{"compound": "gaseous SeBr3⁻", "system": "singlet, anion of: selenium tribromide", "method": "ωB97X-D3(BJ)", "minimum center–ligand bond length r(Se–Br) [Å]": 2.314, "largest Se–Br separation between centre and ligand [Å]": 2.575, "smallest Br–Se–Br bond angle [°]": 93, "widest Br–Se–Br angle [°]": 174}